Computed values

r2SCAN+rVV10 gives hexafluorobutadiene adsorbed on GaN(0001), with OH on three in four of the top Ga atoms and H2O on the rest (coverage 0.95 per nm², intact) (remark: the slab has an unscreened polarization field; the surface is metastable, as it has a lower form; at best metastable, as a reacted form is lower in r2SCAN+rVV10) a surface distortion energy of 0.01 eV, a deformation energy of the adsorbate of 0.07 eV, an interaction energy between the distorted adsorbate and distorted surface of -0.59 eV and a non-local dispersion part of the adsorption energy of -0.34 eV.